DFT results

At the DLPNO-CCSD(T)/CBS//B3LYP-D4 plus ωB97M-V/SMD solvation level, the aqueous cleavage of the Si-Si bond of Si(SiH3)F2-SiH3 (a cluster model of silicon) by water (helped by F⁻) (3 further explicit waters, etchant at 1 mol/L, associative path) (remark: this method missed its lab check; the change with temperature is unreliable) shows a log10 of the Eyring rate per bond in s⁻¹ (80 °C, 1 mol/L of etchant) of 1.1. At the hybrid DFT (HSE06) level, a Si atom (bonded to 2 O at 1.63 to 1.64 Å, 1 Ge at 2.32 Å and 1 Si at 2.34 Å; 0.8 Å into the Si0.25Ge0.75 from the interface) in a stack of SiO2 on relaxed Si0.25Ge0.75(001) (remark: one small model of the interface; the alloy is an ordered stand-in) shows an intrinsic-atomic-orbital (IAO) charge of Si (ground state) of 1.06 e. At the r2SCAN with HSE06 band edges level, Cr on Si's site in 4H-SiC (P63mc) (on the 2b site with 4 C neighbours at a mean 1.89 Å) (remark: this method missed its lab check) shows a lowest stable charge of -1 e. At the r2SCAN+rVV10 level, Nb grown pseudomorphically on Rh(100) (2 ML coverage) shows a work function of 4.83 eV, a shortest distance from the first layer to substrate Rh of 2.81 Å, a Bader charge per atom of the first layer of 0.59 e, a magnitude of the top layer's Hirshfeld spin moment per atom of 0.00 μB and a top layer's d-band centre relative to the Fermi level of 0.95 eV. According to r2SCAN+rVV10, the reaction SiHCl3(g) → SiHCl2* + Cl* (dissociative adsorption) at two neighbouring atoms of a step's edge (bare Si and bare Si) on otherwise H-passivated Si(001)-2×1 surface with non-rebonded SB steps (4.73 nm² supercell) (remark: not checked against measurements) has an adsorption energy before reaction (negative if bound) of -0.38 eV and a reaction energy (from the separated reactants to the product) of -2.34 eV. According to RPBE//rev-vdW-DF2, the OC(O)CC(O)CF2O adsorbate on Cu(111) (remark: the same calculation in rev-vdW-DF2 missed its lab check) has a formation energy (against H2O(g), CH4(g), HF(g) and H2(g)) of 11.52 eV. According to r2SCAN+rVV10//rev-vdW-DF2, surface decomposition of TaCl4* to TaCl3* + Cl* on the Al termination of Al3Ta(110) (remark: this method puts whole depositions too far uphill; the program warned about an electronic state) has a reaction energy (each species adsorbed separately) of 0.26 eV. At the HSE06 on r2SCAN+rVV10 geometries level, Pca2₁ Hf0.5Zr0.5O2 with 3.12% Ba on cation sites, compensated by vacancies on 1.56% of O sites (zero pressure, single Zr16Hf15BaO63 SQS realization, uniform (no nucleation or domain walls) switching through the tetragonal phase) (remark: not checked against measurements) shows a switching barrier of 58.5 meV per formula unit. According to r2SCAN ΔSCF on r2SCAN+rVV10 geometries, a surface N atom (bonded to Si, and to W of the adsorbate; accepting an H bond from N; level with the adsorbate-free surface's top heavy atom) beside the adsorbed product of the step N-H* + WCl5 → N-WCl4* + HCl on (0001) surface of β-Si3N4 with NH2 and NH coverages of 6.0 and 6.0 nm⁻² (θ = 0.67 nm⁻²) (remark: its lab check passed, but had no case like this; the product may have lower forms) has a core-level N 1s binding energy (from the vacuum level of the adsorbate-free surface, calibrated to one measured line) of 400.93 eV, a core-level N 1s binding-energy shift (relative to the substrate's own line) of 0.51 eV, an initial-state part of the N 1s shift (relative to the substrate's own line) of 0.91 eV and a final-state (screening) part of the N 1s shift (relative to the substrate's own line) of -0.40 eV. According to RPBE//r2SCAN+rVV10, gaseous AlH2F (remark: only r2SCAN+rVV10 has a lab check's verdict) has a dimerisation energy (per dimer, negative if bound) of -1.50 eV. According to DFT (PBEsol), Pca2₁ ZrO2 with 3.12% Ni on cation sites, compensated by vacancies on 1.56% of O sites (fully relaxed at zero stress, one Zr31NiO63 special quasirandom structure, uniform switching path that exchanges the polar and spacer layers) (remark: not checked against measurements) has a switching barrier of 47.2 meV per formula unit, an energy of the reversed state relative to the start, with the dopants left in place of 23.9 meV per formula unit and a spontaneous polarization (half the charge switched along c) of 49.9 μC/cm². At the r2SCAN ΔSCF on HSE06+D3(BJ) geometries level, an O atom (bonded to 2 Hf at 1.94 to 1.99 Å with an angle of 110°; 0.0 Å from the defect's centre; 1.2 Å into the amorphous HfO2 from the interface) at an O dangling bond (backed by two Hf) (charge -1; 1.2 Å into the amorphous HfO2 from the interface) in a stack of non-crystalline HfO2 on top of a single WS2 monolayer (remark: atoms' shifts narrowly missed their lab check; one small model of the interface) shows a core-level O 1s binding-energy shift (relative to the same atom without the defect) of -2.51 eV.